GGA-PBEsol gives Hg3SSeTe [P3m1] an E_form of -0.2 eV per atom.
DFT-LDA predicts that Al₃NPAs [P3m1] has an E_form of -0.6 eV per atom.